DFT results

r2SCAN+rVV10 predicts that ZrRh3(100)/InN(10-10) has a d_min (film–substrate) of 2.09 Å and an interfacial dipole energy of 0.12 eV.
r2SCAN+rVV10 predicts that NbB(001)/Pd3P2S8(0001) (remark: this method failed a lab check: work of separation) has an interfacial work of separation of 2.21 J/m2.
r2SCAN+rVV10 with HSE06 band edges predicts that ZnCN2(110) on AlInAs2(100) [zincblende (110)] has a valence band lineup (ZnCN2 measured from AlInAs2) of -1.85 eV and a conduction band lineup (ZnCN2 measured from AlInAs2) of 1.67 eV.
r2SCAN+rVV10 gives fcc Co(100)/Pd(100) an interfacial work of separation of 4.32 J/m2, a d_min (film–substrate) of 2.45 Å and a CPD of -0.69 eV.
r2SCAN+rVV10 predicts that Y2C(10-14)/LiPb(01-12) has an interfacial work of separation of 1.48 J/m2, a d_min (film–substrate) of 2.29 Å and a CPD of -1.05 eV.
r2SCAN meta-GGA gives the NbSi2/GaAs(100) contact an interface energy E_int of 1.46 J/m2.
r2SCAN+rVV10 predicts that Sc2C(0001)/MgNb2O6(100) has a d_min (film–substrate) of 1.95 Å and an interfacial dipole energy of 1.88 eV.
r2SCAN+rVV10 with HSE06 band edges predicts that 1L-MoTe2/CuZn(110) (remark: this method failed a lab check: a barrier's change between two contacts, against spectra) has an n-type Schottky barrier of 0.512 eV and a p-type Schottky barrier of 0.864 eV.
r2SCAN with HSE06 band edges gives the Gd3Si5/Si(110) contact, with Au segregated at the interface (remark: this method failed its lab check; 4f levels left out) an n-type Schottky barrier of 0.52 eV and a p-type Schottky barrier of 0.60 eV.
r2SCAN+rVV10 predicts that YSi(010)/ε-GaSe(0001) (remark: this method failed a lab check: work of separation) has an interfacial work of separation of 0.78 J/m2.
r2SCAN with HSE06 band edges gives the ZrNi2Si2/Ge(111) contact (remark: this method failed its lab check) an n-type Schottky barrier of 0.65 eV and a p-type Schottky barrier of 0.01 eV.
r2SCAN+rVV10 with HSE06 band edges gives rhombohedral MoS2(0001) on CsGeI3(11-20) a valence band lineup (MoS2 measured from CsGeI3) of -0.52 eV and a conduction band lineup (MoS2 measured from CsGeI3) of -0.17 eV.
r2SCAN+rVV10 predicts that WN(0001)/BiTaO4(010) has a d_min (film–substrate) of 2.73 Å and an interfacial dipole energy of 1.56 eV.
r2SCAN+rVV10 with HSE06 band edges gives BaSnO3(110) on AlGaAs2(100) [zincblende (110)] a valence band lineup (BaSnO3 measured from AlGaAs2) of -3.28 eV and a conduction band lineup (BaSnO3 measured from AlGaAs2) of -2.44 eV.
r2SCAN+rVV10 predicts that RuAl(110)/TbN(100) (remark: this method failed a lab check: work of separation) has an interfacial work of separation of 1.78 J/m2.
dielectric-dependent PBE0 predicts that amorphous Ti0.6Zn0.4O1.6 on GaN (remark: a learned potential made the glass) has a calculated insulator band gap of 4.931 eV.